Simulation summary

When a sheet of monoclinic ordered GeS0.375Se0.375Te0.25 (Cm, no. 8) (2 layers) is calculated with r²SCAN+rVV10, the mean distance to the nearest neighbour is 2.515 Å, the height between the outermost atoms is 19.27 Å and the mean spacing of the layers is 11.04 Å.

When cubic ScMnRh2 (110) (Fm-3m, no. 225) (4.4 Å film) is calculated with PBEsol, the mean distance to the nearest neighbour is 2.560 Å, the distance between the film's outermost nuclei is 2.586 Å and the shortest distance between two atoms is 2.553 Å.

We ran r2SCAN on monoclinic Ti5V3C2N2 (010) (Cm, no. 8) (3.4 Å film) and found that its mean distance to the nearest neighbour is 1.981 Å, its distance between the film's outermost nuclei is 2.743 Å and its shortest distance between two atoms is 1.946 Å.

We ran r2SCAN on cubic Ni2Si (111) (Fm-3m, no. 225) (15.2 Å film) and found that its mean distance to the nearest neighbour is 2.259 Å, its distance between the film's outermost nuclei is 13.22 Å and its shortest distance between two atoms is 2.213 Å.